Computed values

crystal, symmetry, system, functional, remark, result
V4MoPt5 intermetallic, #123, "Au replacing Pt (site 2 of 3), x_Au = 20%", DFT (PBEsol), -, density of states within about 0.4 eV of the Fermi level 0.857 states/eV per atom
PtAuAg2 intermetallic, #187, "(11-20) slab, 4.2-Å-thick slab", MS-PBEl, -, work function 4.65 eV
Sr2TaNb4O9 (strontium tantalum niobium oxide), #123, "N replacing O (next to 2 Ta), substituted fraction x = 1/18", r2SCAN meta-GGA, -, lattice constant a 4.145 Å; lattice constant c 12.06 Å; mean distance from the doped site to its 2 nearest neighbours 1.989 Å; change in volume per atom -0.003 %
CsRbMnI6 (cesium rubidium manganese iodide), #216, -, PBEsol+U+SOC, -, net magnetic moment 0.39 μB per atom
Au2Ag7Sn3 intermetallic, #38, -, TM, doubtful, density of states within about 0.4 eV of the Fermi level 0.320 states/eV per atom
graţianite (MnBi2S4), -, "neutral S-on-Mn antisite defect (site 1 of 2), 28-atom supercell, elemental reference states", HSE06 hybrid DFT, not the ground state; doubtful: it includes the strain energy of another functional's geometry, formation energy 4.98 eV
ScIrBi intermetallic, #216, "neutral Ar interstitial, 24-atom supercell, elemental reference states", DFT (PBEsol), -, formation energy 3.94 eV
BaCe2ZnS5 (barium cerium zinc sulfide), #140, -, r2SCAN0, -, calculated gap between filled and empty levels 2.555 eV; largest spin moment on one atom 0.976 μB
hcp Ru, P63/mmc, "Au substituting for Ru, 1 in 36", r2SCAN+rVV10, -, density of states within about 0.4 eV of the Fermi level 0.756 states/eV per atom
Mg5Se4Te, #119, "(100) slab, 8.6-Å-thick slab", DFT (PBEsol), -, surface energy 0.46 J/m²
IrPdGe (iridium palladium germanide), #129, "Ru replacing Ir, substituted fraction x = 1/8", PET-OMat-S (machine-learned potential), -, substitution energy 0.47 eV
In2SnSe, I-42d, "(110) surface, 6.7 Å film", PET-OMat-S+D3(BJ) (machine-learned potential), -, surface energy 0.44 J/m²